DFT results

Within revTPSS, Sn2CuAg5 (space group No. 6) (remark: doubtful: it includes the strain energy of another functional's geometry) is found to have a ΔEf of -0.05 eV/atom. Within PBEsol, Ti3SnO8 (space group No. 156) (remark: doubtful) is found to have a ΔEf of -2.61 eV/atom. Within LDA, rubidium hexafluorostannate(IV) (space group No. 164) (remark: doubtful: it includes the strain energy of another functional's geometry) is found to have a ΔEf of -2.95 eV/atom. Within PBE, ordered Al1.5In0.5O3 (space group No. 8) is found to have a ΔEf of -2.60 eV/atom. Within SevenNet-0 (machine-learned potential), TiBiO3 (space group No. 167) (remark: doubtful: it relaxed to a cell whose proportions differ from the given one's by over 8%) is found to have a ΔEf of -2.05 eV/atom. Within MACE-MPA-0 (machine-learned potential), Zr2CuSe4 (space group Fd-3m) is found to have a ΔEf of -1.10 eV/atom. ordered Cs0.25K0.75AgO (space group No. 44) was studied in PBEsol, where its ΔEf equals -0.78 eV/atom. Within PBEsol, ordered BiSbSe0.5Te2.5 (space group No. 8) is found to have a ΔEf of -0.19 eV/atom. Within PBEsol, BiGaCu2 (space group No. 187) is found to have a ΔEf of 0.06 eV/atom. A 2D form of ReMoS4 (space group No. 51) (layer number N = 1) was studied in PBE+D3(BJ), where its ΔEf equals -0.62 eV/atom. HfCaSrGeO6 (space group No. 216) was studied in PBEsol, where its ΔEf equals -2.93 eV/atom. WTiN (space group No. 156) was studied in LDA (remark: doubtful: it includes the strain energy of another functional's geometry), where its ΔEf equals -1.20 eV/atom. ordered Si0.75Ge0.25 (space group No. 156) was studied in PET-OMAD-S (machine-learned potential), where its ΔEf equals 0.01 eV/atom. Within MACE-MPA-0 (machine-learned potential), pyrite titanium(IV) oxide is found to have a ΔEf of -2.98 eV/atom. Measurements on TiO2 (orthorhombic) find a formation enthalpy of -912 kJ/mol (293 K). Sc2InGaO6 (space group R3) was studied in PBE (remark: doubtful: it includes the strain energy of another functional's geometry), where its ΔEf equals -2.56 eV/atom. TaMo2WCN3 (space group P3m1) was studied in r2SCAN, where its ΔEf equals -0.52 eV/atom. Within r2SCAN+D3(BJ), InGaSeTe (space group P3m1) (remark: doubtful: it includes the strain energy of another functional's geometry) is found to have a ΔEf of -0.51 eV/atom. Zn2Ag4Si2S7O (space group No. 1) was studied in r2SCAN, where its ΔEf equals -0.73 eV/atom. In2Al2P3Sb (space group Amm2) was studied in PBEsol, where its ΔEf equals -0.25 eV/atom. lithium metagermanate (space group No. 36) was studied in PBE+D3 (remark: doubtful: it includes the strain energy of another functional's geometry), where its ΔEf equals -2.00 eV/atom. Within r2SCAN, Ca5Ba (space group No. 12) is found to have a ΔEf of 0.03 eV/atom. ScVTe10 (space group Amm2) was studied in MACE-MPA-0 (machine-learned potential) (remark: doubtful: it includes the strain energy of another functional's geometry), where its ΔEf equals -0.34 eV/atom. palladium aluminate (space group No. 227) was studied in revPBE (remark: doubtful: it includes the strain energy of another functional's geometry), where its ΔEf equals -1.76 eV/atom. Within rSCAN, Ga2ScIn3Cu6O12 (space group No. 162) (remark: doubtful: it includes the strain energy of another functional's geometry) is found to have a ΔEf of -1.55 eV/atom.